First-principles data

Tl$_3$Ta$_3$O$_6$(BO$_3$)$_2$ (space group P$\bar{6}$2m) | DD-r2SCANH with spin-orbit coupling | difference between the lowest direct and fundamental band gaps (E$_{dir}$ − E$_g$) in DD-r2SCANH 0.19 eV
KNaS2O7 (space group C2) | HSE06 | calculated electronic band gap 7.15 eV
Rb$_2$V$_2$O$_3$S$_2$ (space group C2/m) | r2SCAN+rVV10 (remark: the magnetic order is undecided) | magnetization M 0.22 μB per atom
hexagonal Al$_4$SiC$_4$ | PBE | theoretical density 2.97 g/cm3 | E$_{compound}$ − E$_{competing}$ phases 139 meV/atom | cohesive energy per atom 5.50 eV/atom [experiment: density = 3.03 g/cm³ (hexagonal)]